Calculated properties

formula; symmetry; case; method; remark; result
CHCHO* dissociation to C2H2* + O* at the (100) surface of rhodium; -; -; optB88-vdW//rev-vdW-DF2; not checked against measurements; reaction energy (each species adsorbed separately) -0.32 eV
ZrSi2; Cmcm; Ru on Zr's site, rich limits set by the pure elements or spontaneous vacancies, ignoring other compounds; optB86b-vdW on r2SCAN geometries; not checked against measurements; "solution energy (Zr-rich, Ru from bulk Ru) 2.68 eV; solution energy (Si-rich, Ru from bulk Ru) 0.67 eV"
reaction Ru(PhEt)(chd)* → Ru(chd)* + PhEt* on Ru(10-15) precovered with 5.9 NH per nm²; -; 1.69 nm² cell, PhEt: ethylbenzene, chd: 1,3-cyclohexadiene; rev-vdW-DF2; "the layer rearranges into a higher form than its reference, and a lower one may exist; the search may have missed a lower arrangement of the layer"; "Ru-C distance in the transition state (breaking bond) 3.29 Å; magnitude of the transition state's imaginary frequency (rigid slab) 13 cm-1; net Bader charge on the adsorbate in the transition state -0.74 e; zero-point correction to the forward barrier -0.01 eV"
single Pt adatom at a close-packed step of Ag(100); -; -; r2SCAN+rVV10; "this method missed its lab check on barriers; the adatom is metastable, as it's lower once it enters or rearranges the surface"; "hopping barrier on the upper terrace 1.095 eV; hopping barrier along the step's foot 0.588 eV; barrier for descending the step by a hop, from its upper edge 1.529 eV; Ehrlich-Schwoebel barrier by a hop (descent saddle less terrace saddle) 0.447 eV; barrier for descending the step by exchange, from its upper edge 0.349 eV; Ehrlich-Schwoebel barrier by exchange (descent saddle less terrace saddle) -0.733 eV"
sapphire (Al2O3); -; Ni at the Al position (Ni_{Al}), charge -2, spin 1/2, about C1 symmetry, nucleus: O with 3 Al at 1.78 to 1.87 Å, 2.37 Å from the atom with the most spin; r2SCAN on HSE06 geometries; in a test radical the isotropic part was over 25% off the all-electron value; "isotropic ¹⁷O hyperfine coupling a -3.07 MHz; axial ¹⁷O hyperfine coupling b (A∥ = a + 2b) -1.84 MHz"
amorphous In-Ga oxide (In:Ga = 3:1); -; "O atom (bonded to 4 In; 3.40 Å from the defect) at an O vacancy (charge +2; the missing O was bonded to 4 In; nearest metals In at 2.1 Å, In at 2.2 Å, In at 2.4 Å, In at 2.6 Å and In at 3.5 Å)"; r²SCAN; "such values missed their lab check; a learned potential made the glass; the structure isn't a minimum in HSE06"; "quadrupole coupling C_Q of ¹⁷O -3.46 MHz; field-gradient asymmetry η 0.59"
a shorted capacitor of wurtzite Al0.86Sc0.14N (0001) between N-ended TaN(111) electrodes; -; 8 cation planes thick, ordered alloy with zigzag chains of the rarer cation, rock-salt TaN strained to fit the film, abrupt single-domain model, planes counted from the interface that the polarization points away from; r2SCAN+rVV10; "not checked against measurements; an electrode reconstructed"; "density of states at the Fermi level in cation plane 7 0.00038 per eV per cation; density of states at the Fermi level in cation plane 8 0.0023 per eV per cation"
surface obtained by adding 1.3 N atoms per nm² to bare Mo(100); -; recoil ejection of Mo from the surface, Mo launched straight out along the surface normal, 9×Mo-Mo + 1×Mo-N bonds, 0.60 Å under the highest atom, A = 0.79 nm², T = 0 K; r2SCAN molecular dynamics; "not checked against measurements; r2SCAN probably overstates the slab's magnetism"; "outward kinetic energy left to the Mo once it has escaped (estimated after a recoil of 6.792 eV) 0.17 eV; outward kinetic energy left to the Mo once it has escaped (estimated after a recoil of 9.411 eV) 2.84 eV"
amorphous oxide with a metal composition of In:Ga:Zn = 4:1:1; -; "O atom (neighbours Zn at 1.90 Å (which has 3 O), In at 2.11 Å (5 O), In at 2.14 Å (6 O), In at 2.46 Å (6 O); 2.28 Å from the defect) at an O vacancy (charge +2; the missing O was bonded to 2 In and 1 Zn; nearest metals In at 2.3 Å, Zn at 2.4 Å, In at 2.6 Å, Zn at 2.9 Å and In at 3.1 Å), spectral broadening 1 eV, measured ZnO peak used as the energy calibration standard"; r2SCAN with half a core hole; "not checked against measurements; a learned potential made the glass"; "peak cross-section of the O K-edge absorption (1st of 2 peaks) 0.95 Mb; peak cross-section of the O K-edge absorption (2nd of 2 peaks) 1.09 Mb"
Ge dangling bond (backed by two Ge and one Si) with N in place of the Ge near the interface of SiO2 on relaxed Si0.25Ge0.75(001); -; within Si0.25Ge0.75, 0.5 Å from interface no. 2; HSE06; "one site in one model; one charge is only metastable; this method missed its lab check"; "transition level above valence band of Si0.25Ge0.75 (0/-1) 0.96 eV; transition level above valence band of Si0.25Ge0.75 (-1/-2) 1.09 eV"
C; Fd-3m; Na on a lattice site (Na_{C}), charge -1, spin 1, about C2v symmetry, nucleus: C with 4 C at 1.54 to 1.56 Å, 2.56 Å from the atom with the most spin, mean of 2 alike; r2SCAN on HSE06 geometries; in a test radical the isotropic part was over 25% off the all-electron value; "isotropic ¹³C hyperfine coupling a 7.04 MHz; axial ¹³C hyperfine coupling b (A∥ = a + 2b) -0.65 MHz"
short-circuited TiN(111)/ZrO2(001)/TiN(111) capacitor with a polar Pca2_1 film and Ti-terminated electrodes; -; 8 cation planes thick, rock-salt TiN strained to fit the film, abrupt single-domain model, polarization counted from cubic fluorite, polarized from bottom to top, with one O moved from the film's outermost layer into the electrode at the bottom interface, one per 80 Å², neutral cell; PBEsol on r2SCAN+rVV10 geometries; "the same calculation in r2SCAN+rVV10 missed its lab check; an electrode reconstructed; the defect may be spread over several sites"; energy to move that O into the electrode 0.49 eV
near-interfacial V_O defect with one H atom added, a-La2O3 on a-SiO2; -; distance from interface 1 into the amorphous La2O3: 2.4 Å; HSE06; "one site in one model; shallow levels aren't counted; the passivant doesn't stay bonded at the defect; includes a wider rearrangement of the stack; its depth differs with its charge"; "stable charge with the Fermi level at the VBM of amorphous La2O3 3 e; stable charge with the Fermi level at the CBM of amorphous La2O3 -1 e"
clean Al(111) surface; -; "C atom (in C5H5Ru; bonded to H, 2 C and Ru; one of 5 alike) of the adsorbed product of the step RuCp2 → Ru(C5H5)* + C5H5*, at a coverage of 0.91/nm²"; r2SCAN on r2SCAN+rVV10 geometries; the product may have lower forms; "Bader charge of C (ground state) -0.12 e; Bader charge of C (with the core hole, counting its charge) -1.24 e; adsorbate's gain of Bader electrons with the core hole (which overstates the charge transfer) 0.78; range of the initial-state C 1s shifts over the like atoms (highest less lowest) 0.07 eV"
the second transition state in the aqueous cleavage of the Si-O bond of SiF2-O in the ring SiF2O(SiH2O) (a cluster model of strained SiO2) by HF with H3O⁺; -; "3 further explicit waters, etchant at 1 mol/L, its parts already together, associative path; at this point: Si-O breaks and H transfer"; B3LYP-D4/C-PCM; -; "Si-O distance (bond to the leaving group) 2.048 Å; magnitude of the imaginary frequency 244 cm-1"
the reaction MoP(PF3)2* → MoP(PF3)* + PF3* on Mo/N-terminated β-Mo2N(001); -; -; RPBE//rev-vdW-DF2; this method puts whole depositions too far uphill; reaction energy (each species adsorbed separately) 0.29 eV
Cu; Fm-3m; Mn-Cl complex formed by replacing two Cu atoms with one Mn and one Cl, 108-atom host supercell; PBEsol on rescaled r2SCAN geometries; "not checked against measurements; only an order of magnitude, with no vibrational entropy"; "log10 of the equilibrium pairing constant (the pairs' concentration over the product of the lone atoms', all per host atom, in dilute solution at 100 °C) 2.3; log10 of the equilibrium pairing constant (the pairs' concentration over the product of the lone atoms', all per host atom, in dilute solution at 400 °C) 2.0"
bare Ta(110); -; "reaction ZnEt* → Zn* + Et* (further dissociation; following ZnEt2 → ZnEt* + Et*; the grafted Zn is bonded to three Ta of the surface), 1.23 nm² cell"; rev-vdW-DF2//r2SCAN+rVV10; not checked against measurements; "activation barrier 0.42 eV; reverse barrier 0.65 eV"
TiAl; P4/mmm; L1_0 structure under [001] compression, free to relax in all other stress components; r²SCAN; -; "true compressive stress (at 0.8% compressive strain) 1.03 GPa; true compressive stress (at 2% compressive strain) 2.50 GPa; true compressive stress (at 4% compressive strain) 4.43 GPa; true compressive stress (at 6% compressive strain) 6.00 GPa; true compressive stress (at 8% compressive strain) 7.57 GPa; true compressive stress (at 10% compressive strain) 8.93 GPa"
zinc blende InP; -; vacancy–N complex (v_{P}–N_{P}), lowest-energy structure on the migration pathway; r²SCAN; "a rival form or path lies close; this method missed its lab check"; "lowest principal value of the elastic dipole (positive if it expands the crystal) (charge -1, Fermi level at the valence band top) -24.8 eV; middle principal value of the elastic dipole (positive if it expands the crystal) (charge -1, Fermi level at the valence band top) -23.7 eV; highest principal value of the elastic dipole (positive if it expands the crystal) (charge -1, Fermi level at the valence band top) -13.0 eV"
Mo replacing Si at the Σ = 5 (310)[001] symmetrical tilt grain boundary in C1 (fluorite) CoSi2; -; GB solute coverage = 1.12 atoms nm⁻²; PBEsol; "not checked against measurements; a lower structure may exist"; segregation energy from the same sort of site in bulk CoSi2 (negative if bound) (most stable site) -0.82 eV
amorphous In-Zn oxide (In:Zn = 1:2); -; "In atom (bonded to 6 O; 2.84 Å from the defect) at an O vacancy holding two H (charge 0; as two H on metals; the missing O was bonded to 1 In and 3 Zn; nearest metals Zn at 1.8 Å, In at 1.8 Å, Zn at 2.2 Å, Zn at 2.7 Å and In at 3.2 Å)"; HSE06 on r2SCAN geometries; "such values missed their lab check, which had only other elements; a learned potential made the glass"; quadrupole coupling C_Q of ¹¹⁵In 245 MHz
HfB2; P6/mmm; solute Ir atoms, chemical-potential range limited by precipitation of the pure elements or by vacancies forming spontaneously, without other compounds as competing phases; PBEsol on r2SCAN geometries; "not checked against measurements; may not be converged with the cell's size; this route is in doubt"; "equilibrium activation energy of diffusion as an interstitial, from its most stable site (Hf-rich) 9.23 eV; equilibrium activation energy of diffusion as an interstitial, from its most stable site (B-rich) 10.29 eV"
near-interface oxygen interstitial in a-HfO2/ML-MoS2; -; a-HfO2 side, 3.7 Å from interface 2, nearest neighbors 1 Hf and 1 O (q = +1), 3 Hf (q = -2); HISS; "one site in one model; the defect moves or rebonds away from this site; not converged with the cell's size; its depth differs with its charge; the same calculation in HSE06 missed its lab check"; "effective correlation energy U (charge 0) 2.29 eV; effective correlation energy U (charge -1) -1.40 eV"